First-principles data

compound	symmetry	lab value	theory	energy of formation [eV per atom]
Pb2O3	P2_1/c, no. 14	formation enthalpy = -491.7 kJ/mol, or -1.019 eV/atom (298 K)	LAK	-1.13